DFT results

crystal & symmetry & measured & theory & compression modulus [GPa] \\
\hline
Sr3Ga2SnGe & Imm2 & - & HSE06 & 41 \\
VNiPt$_{2}$ & P4/mmm, tetragonal & - & PBEsol & 259 \\
CoPdGe$_{4}$ & R$\bar{3}$m, rhombohedral & - & PBEsol & 124 \\
Al$_{3}$Sc$_{2}$Au$_{2}$Zn & P$\bar{4}$m2, tetragonal & - & SevenNet-l3i5 (machine-learned potential) & 99 \\
ZrWIr$_{6}$ & P$\bar{6}$m2, hexagonal & - & PBEsol & 339 \\
MgSc$_{2}$Au & Fm$\bar{3}$m, cubic & - & PET-OMAD-S (machine-learned potential) & 79 \\
Ni$_{3}$InSn$_{2}$ & P6/mmm, hexagonal & - & vdW-DF-cx & 118 \\
Al$_{2}$B$_{4}$N$_{3}$P$_{3}$ & C222, orthorhombic & - & r2SCAN & 188 \\
Na$_{2}$Li$_{2}$ZrO$_{4}$ & C2/m, monoclinic & - & PET-OMat-S (machine-learned potential) & 71 \\
hexagonal close-packed Sr & - & Sr (fcc, Fm-3m): bulk modulus = 11.6 GPa & PET-OMAD-S (machine-learned potential) & 12 \\
Zn$_{7}$S$_{3}$Te$_{4}$ & Imm2, orthorhombic & - & Stillinger-Weber (force field) & 86 \\
AgHg$_{2}$GaSe$_{4}$ & I$\bar{4}$2m, tetragonal & - & PET-OMAD-S (machine-learned potential) & 53 \\
Pb3CdSe2Te2 & R3m & - & PBEsol & 52 \\
Sc$_{4}$Cu$_{4}$O$_{4}$SSe$_{3}$ & P4mm, tetragonal & - & PBEsol & 103 \\
In4Bi3SbS4 & P1 & - & PET-OMat-S+D3(BJ) (machine-learned potential) & 19 \\
PdInSn & P4$_{2}$/mmc, tetragonal & - & PET-MAD-S 1.6 (machine-learned potential) & 79 \\
GaB2NP2 & P3m1 & - & PBEsol & 167 \\
Sc$_{6}$Co$_{3}$InGa$_{2}$ & Cmmm, orthorhombic & - & PBEsol & 98 \\
TiPdAg$_{2}$ & Pmmn, orthorhombic & - & PBEsol & 151 \\
Al2SSe2 & C2/m & - & rev-vdW-DF2 & 31 \\
RbN$_{3}$ & R$\bar{3}$m, rhombohedral & RbN3 (I4/mcm): bulk modulus = 24 GPa & PET-MAD-S 1.6 (machine-learned potential) & 15 \\
BaAu$_{2}$GeSe$_{4}$ & I222, orthorhombic & - & PBEsol & 33 \\
Cu2HfAs2 & P-3m1 & - & HSE06 & 113 \\
Zn$_{3}$Sc$_{2}$Os & P4/mmm, tetragonal & - & PBEsol & 111 \\